CsClF6 (R-3m, rhombohedral) by PBEsol+D3 -> calculated minimum direct energy gap 3.287 eV
Nb2W2Mo3 (C2/m), (001) surface, 14.1 Å film by r2SCAN meta-GGA -> average DOS within approximately ±0.2 eV of the Fermi level 0.677 states/eV per atom
OsAl2(001) slab (I4/mmm, tetragonal), 16.6-Å-thick slab by DFT (PBEsol) -> surface energy 2.14 J/m2
ZrNb3V8 (P3m1, trigonal), Vac_Nb^{×} center (next to 4 Nb and 12 V), calculated in a cell of 36 atoms by DFT (PBEsol) -> average DOS within approximately ±0.4 eV of the Fermi level 1.278 states/eV per atom
H2Cu3O2F4 (P2_1/c, monoclinic), Cl_O center, 1 in every 8 substituted by DFT (PBEsol) (remark: not the ground state) -> substitutional energy 1.48 eV
Ca4BiAsO (Cmcm, orthorhombic) by SCAN -> electron effective mass m* 0.26 m_e
Pb3SnSe3Te (Amm2, orthorhombic) by r2SCAN meta-GGA -> lattice constant a 4.403 Å, cell length b 12.47 Å, length of lattice vector c 8.808 Å
Sb3AsTe3 (C2/m), neutral Sb vacancy (site 2 of 3), 42-atom cell by rVV10 -> average DOS within approximately ±0.4 eV of the Fermi level 0.395 states/eV per atom
Cs3K2AuAs2(11-20) slab (R-3m, rhombohedral), 11.9-Å-thick slab by HISS -> calculated minimum direct energy gap 0.828 eV
CaRh2Ge2 (I4/mmm), neutral Ge vacancy, 25-atom cell by DFT (PBEsol) -> average DOS within approximately ±0.4 eV of the Fermi level 0.438 states/eV per atom
MgVN2 (R-3m, rhombohedral) by r2SCAN meta-GGA -> lattice constant a 2.928 Å, length of lattice vector c 14.89 Å, density 4.652 g/cm3, mean distance to the closest neighbouring atom 2.069 Å, closest atom–atom distance 2.038 Å
CsK2CdF5 (Immm, orthorhombic), K_i^{×} center, vs. pure elements, 36 atoms/cell by DFT (PBEsol) -> formation energy 0.95 eV